crystal	symmetry	system	method	remark	result
LaMg2Ni	Cmcm, No. 63	-	anisotropic Eliashberg theory in PBEsol	-	anisotropic Eliashberg Tc 0.3 K
Ca2WO5	P21/c	-	HSE06	without LO-TO splitting	highest-frequency Γ mode without LO–TO splitting 891 cm⁻¹
zinc-blende CdSe	F-43m, No. 216	temperature: 300, grain: 50	Boltzmann equation in PET-MAD, on a structure that the potential relaxed and DFT didn't	-	relative weight of the Wigner coherence term in κ_lat at room temperature (BTE with an ML interatomic potential) 2 %; relative weight of the four-phonon channel in the scattering of phonons that carry heat, from MLIP-based Boltzmann transport at room temperature 45 %; phonon mean free path at 50% cumulative lattice thermal conductivity at room temperature (BTE, machine-learning potential) 286.1 nm; κl,avg (grain size 50 nm, 300 K, MLIP-BTE) 2.65 W m⁻¹ K⁻¹
Ba2HgWO6	I-42m, No. 121	-	r2SCAN	-	electron effective mass 0.59 m_e